[CCSD(T)//ωB97X-D3(BJ)] reaction WBr(g) → W(g) + Br(g) (remark: not checked against measurements; a ground state's spin is unsure): energy required to break the bond at T = 0 K = 3.53 eV
[optB88-vdW on rev-vdW-DF2 geometries] bare m-ZrO2(-111) surface, ordered monolayer of the carboxylic acid C11H5F17O2 (R-COOH → RCOO* + H*, R = 1H,1H,2H,2H-perfluorodecyl, H* on a surface anion), 2.25 molecules per square nanometre, with 1 in the computational cell (remark: this kind of calculation missed its lab check; such changes were mostly too negative): ΔΦ (vacuum level shift, no band bending) = 0.12 eV
[rev-vdW-DF2] cyclo-CH(CH3)CH2CH2CH2CH2 adsorbed on Ir(111) (remark: this method missed its lab check): adsorbate binding energy (negative = attractive) = -0.79 eV, ΔE_form (ref. CH4(g) and H2(g)) = 3.21 eV
[DFT (r2SCAN)] Sn-doped monoclinic ZrO2 (P21/c) with 18.8% of cation sites substituted, zero external stress, random alloy modelled by one Zr26Sn6O64 SQS (remark: not checked against measurements): calculated energy band gap (counting any defect levels) = 4.0 eV
[RPBE//rev-vdW-DF2] atomic Cu adsorbed on Al-terminated θ-CuAl2(001) precovered with 15.7 Al per nm², cell cross-section 1.46 nm^2 (remark: the same calculation in rev-vdW-DF2 missed its lab check on clean surfaces; the surface itself rearranges; an adsorbed state may be short-lived): formation energy relative to the Cu bulk phase = -0.30 eV, change in adsorbate binding energy from the clean surface (positive = weakened, negative = strengthened) = -0.63 eV
[LAK on r²SCAN geometries] amorphous 4:2:3 indium-gallium-zinc oxide, Zn atom (bonded to 4 O; 3.49 Å from the defect) at an O vacancy (charge 0; the missing O was bonded to 2 In and 2 Ga; nearest metals Ga at 1.5 Å, Ga at 1.9 Å, In at 2.4 Å, In at 2.5 Å and Zn at 3.5 Å) (remark: such values missed their lab check; a learned potential made the glass; it may ionize in a larger cell): nuclear quadrupole coupling constant C_Q of ⁶⁷Zn = -22.5 MHz
[DFT-PBEsol] β-Si3N4(0001) surface terminated with 6.0 NH2 and 6.0 NH per nm², band of the rock of NH2 bonded to Si (2 modes per cell) at the reacting site before the step N-H* + SiMe3Cl → N-SiMe2Cl* + CH4, supercell cross-section 1.5 nm² (remark: not checked against measurements; less sure, as it couples to atoms that were held; rough, from few k-points): IR band intensity per simulation cell (sum over both field directions parallel to the surface) = 210 km/mol
[rev-vdW-DF2 on r²SCAN+rVV10 geometries] amorphous hydrogenated silicon carbide (a-SiC:H) containing 42 at.% hydrogen (Si40C44H60 model), one NO molecule, energetically preferred site in one glass model, centered 2.46 Å from the nearest atom of the unperturbed network, closest approach O–H at 2.46 Å (remark: not checked against measurements; the glass is a bond-switching model; the search can miss sites where the gas takes an electron or reacts): ΔE_sol (free gas → dissolved state, negative if exothermic) = -0.28 eV
[LAK on r²SCAN geometries] amorphous indium gallium oxide with an atomic In:Ga ratio of 3:1, Ga atom (bonded to 4 O; 3.94 Å from the defect) at an O vacancy holding one H (charge +1; as H on metal; the missing O was bonded to 4 In; nearest metals In at 2.0 Å, In at 2.4 Å, In at 2.5 Å, In at 2.6 Å and In at 3.2 Å) (remark: such values missed their lab check; a learned potential made the glass): ⁷¹Ga quadrupole coupling C_Q (eQV_zz/h) = -16.2 MHz
[r²SCAN + one-dimensional multiphonon theory with HSE06 coupling] α-quartz SiO2, Ag(i), net spin moment: 1 μB for charge 0, 0 μB for charge -1, metastable defect configuration for charge 0 (remark: one charge is never the lowest (negative U); other routes probably dominate; such values missed their lab check badly, and real capture can be far faster): direct non-radiative multiphonon capture cross-section for electrons at 300 K, defect initially in charge state 0 = 2.8e-23 cm²
[transition-state theory on r²SCAN+rVV10] Pt (111), bare, reaction RuCp2 → Ru(C5H5)* + C5H5* (RuCp2 = bis(cyclopentadienyl)ruthenium), supercell area 1.07 nm², p_gas = 10 Pa (remark: this method missed its lab check on sticking probabilities; a higher saddle may lie on the way; its electronic state is in doubt): base-10 logarithm of the reverse rate coefficient in s⁻¹ at 250 °C = 6.1, log10 γ (γ = reaction probability per collision) at 250 °C = 0.0
[ωB97X-D3(BJ)] gaseous VH2⁻, quintet, anion of: vanadium dihydride: ZPVE = 0.186 eV
[RPBE//rev-vdW-DF2] the reaction Al(CH3)3* → Al(CH3)2* + CH3* on Al/Sc-terminated Al3Sc(111) precovered with 16.4 Al per nm², 1.16 nm² cell (remark: the surface itself rearranges; an adsorbed state may be short-lived; only an estimate, as no saddle converged; the top lies below the separated reactants or products): reaction barrier measured from the adsorbed reactant = -0.02 eV
[ωB97M-V//ωB97X-D3(BJ)] gaseous Rh(CO)(PH3), name: carbonyl(phosphine)rhodium: Rh 4d contribution to the orbital from which the electron is removed in vertical ionisation = 58 %, Rh 5s contribution to the orbital from which the electron is removed in vertical ionisation = 33 %, P 3p contribution to the orbital from which the electron is removed in vertical ionisation = 4 %, rms radius of the orbital vacated by ionization without geometry relaxation = 1.5 Å
[hybrid DFT (HSE06)] ZnGaInO4 [P2/m], (Hf(In)–V(Ga)) defect complex, Ga and Zn ordered in rows, charge -1, spin 1/2, on the In site with 6 O at a mean 2.19 Å, about C1 symmetry, nucleus: Ga with 5 O at 1.80 to 2.17 Å, 2.17 Å from the atom with the most spin (remark: the isotropic part lacks core polarization): ⁶⁹Ga isotropic hyperfine coupling = -46.2 MHz, ⁶⁹Ga anisotropic hyperfine parameter b (A∥ = a + 2b) = -0.84 MHz
[CCSD(T)//ωB97X-D3(BJ)] gas-phase dissociative ionization e⁻ + Pd(allyl)(OH) → Pd(allyl) + OH⁺ + 2 e⁻ (remark: not checked against measurements): thermodynamic threshold energy at 0 K = 16.55 eV
[harmonic transition-state theory on RPBE//rev-vdW-DF2] Al(CH3)2F* dissociation to Al(CH3)F* + CH3* on RuAl(100)-Al (remark: the saddle has no imaginary mode on a rigid slab): log10 of the forward rate coefficient in s⁻¹ at 200 °C = 5.4, log10 of the forward rate coefficient in s⁻¹ at 300 °C = 6.6, log10 of the forward rate coefficient in s⁻¹ at 400 °C = 7.5, log10 of the reverse rate constant in s⁻¹ at 300 °C, per site at unit coverages = 7.9, common logarithm of the reaction probability per molecule striking the surface from the gas at 300 °C = -2.9
[PBEsol ΔSCF on r²SCAN geometries] 4H-SiC [P63mc], B(C), 4H polytype, charge -1, on the C site with 4 Si at 1.89 Å, atom: Si with 3 C at 1.90 to 1.91 Å and 1 B at 1.91 Å, 1.9 Å from the defect (remark: such values missed their lab check; the frozen core may make Si's shifts 10 to 20% too large): Si 2p BE shift referenced to the same crystallographic site in the pristine host = -1.12 eV, Si 2p XPS chemical shift vs. the mean of all silicon sites in the defect-free crystal = -1.10 eV
[r²SCAN+rVV10] W single atom + V_Se(top) in free-standing 1T-HfSe2 monolayer, initial adsorption site, atom arriving from below (remark: this method missed its lab check): h above the central plane of the sheet = -1.68 Å
[RPBE//rev-vdW-DF2] the reaction ZrCp2* → Zr(cyclo[CCHCHCHCH])(Cp)* + H* on Si-terminated ZrSi2(021) (axes c < a < b): reaction barrier measured from the adsorbed reactant = 0.52 eV
[r²SCAN + T-matrix and Boltzmann transport] diamond (C), Sr(C), defect charge -1, spin moment 1 μ_B, phonon-electron scattering not included (remark: this method missed its lab check on dopants that give free carriers; leaves out scattering by the defect's spin or reorientation; rough, as it's largely extrapolated to long waves; its structure depends on the supercell's size): lattice part of the thermal conductivity at 300 K with 1 × 10²¹ defects per cm³ = 72.8 W/(m K)
[transition-state theory on optB88-vdW//r²SCAN+rVV10] bare Ru(0001), bis(ethylcyclopentadienyl)ruthenium adsorbed on a full inhibitor layer of 1,3-dimethylimidazol-2-ylidene (bound by IMe → C5H7N2* + ½ H2; 3.8 per nm²), 1.57 nm² cell (remark: not checked against measurements; with estimated vibrations): Arrhenius activation energy E_a,des for desorption of the intact molecule, T = 250 °C = 0.72 eV, 150 °C rate constant for desorption as the intact molecule, as log10(k/s⁻¹) = 9.7, 250 °C rate constant for desorption as the intact molecule, as log10(k/s⁻¹) = 11.3, 350 °C rate constant for desorption as the intact molecule, as log10(k/s⁻¹) = 12.4
[PBEsol on r²SCAN+rVV10 geometries] anatase TiO2 co-doped with 1 Y and 1 Sb on Ti sites per 8 formula units, lowest-energy configuration found, zero stress, space group P1, axes of the ideal anatase cell with a ≤ b (remark: not checked against measurements): average a-axis dynamical effective charge of antimony = 6.16 e, mean Born charge of antimony in the b direction = 5.52 e, average c-axis Born charge of antimony = 5.66 e, average a-axis dynamical effective charge of oxygen = -2.85 e, mean Born charge of oxygen in the b direction = -2.88 e, average c-axis Born charge of oxygen = -2.54 e
[PBE0-D3(BJ) on r²SCAN+rVV10 geometries] a-SiCN:H (39 at.% H, Si36N22C28H54), reaction Si-C + H2O → Si-OH + H-C of one molecule with one Si-C bond, for one representative 1.89 Å Si–C bond, attacked Si coordinated by 3 N and 1 C, leaving C by 2 H and 2 Si, at 107°, 110° and 115° to the breaking bond (remark: the same calculation in r2SCAN+rVV10 missed its lab check on reaction energies; the glass is a bond-switching model): energy of the product minus that of the free molecule plus the empty glass = 0.18 eV